silver gold germanide (AgAu$_{5}$Ge$_{2}$) (Amm2, no. 38)
functional: DFT-r2SCAN
remark: doubtful: it includes the strain energy of another functional's geometry
mixing energy relative to Ag$_{3}$Ge and Au$_{3}$Ge in the P63/mmc structure: -16.81 meV/atom

Sc-Zn-Sn compound Sc$_{6}$Zn$_{5}$Sn (Cmmm, no. 65), (010)-oriented surface, 21.3 Å slab
functional: DFT-HSE06
remark: doubtful: it includes the strain energy of another functional's geometry
surface energy γ: 1.52 J m-2

Zn3Si3WO12 (R3), Ga substituting for Si, 1 in 6
functional: EV93
remark: doubtful
computed largest gap near E$_{F}$: 2.711 eV

FeAl6 (Cmcm), Sn substituting for Fe, 25% Sn
functional: DFT-HSE06
DOS within ~0.4 eV of E$_{F}$: 0.333 states/eV per atom

RbGeSbBr6 (P312), (11-20) surface, 10.8 Å film
functional: rev-vdW-DF2
VBM depth below vacuum: 6.39 eV

Nb$_{2}$PdTe$_{5}$Se (Cm, no. 8)
functional: rev-vdW-DF2
DOS within ~0.4 eV of E$_{F}$: 0.309 states/eV per atom

Ga$_{2}$In$_{3}$P$_{2}$Sb$_{3}$ (11-20) surface (R3m, no. 160), 4.3 Å slab
functional: r2SCAN+D4
electron affinity (EA): 3.67 eV

Sr2Zn4In3Ge (C222), Ga substituting for Zn (site 2 of 3), 1 in 12
functional: DFT-r2SCAN
lattice constant a: 6.348 angstrom
b: 6.400 angstrom
c-axis length: 11.40 angstrom
mean distance between the dopant and its 4 nearest neighbours: 2.747 angstrom
relative change in volume per atom: 0.165 %

MgScPd4Sn2 (R-3m), (11-20) surface, 4.6 Å film
functional: PET-OMat-S (machine-learned potential)
surface energy γ: 0.88 J m-2

Zn$_{2}$CdSe$_{2}$Te (11-20) surface (P3m1, no. 156), 8.4 Å slab
functional: HISS+SOC
computed lowest direct bandgap: 2.694 eV

ordered LaAs$_{0.5}$Sb$_{0.5}$ (11-20) surface (P6$_{3}$/mmc, no. 194), 6.6 Å slab
functional: DFT-HSE06
electron affinity (EA): 3.29 eV

AlIn$_{3}$N$_{3}$P (11-20) surface (P3m1, no. 156), 5.3 Å slab
functional: DFT-r2SCAN
computed energy gap: 0.84 eV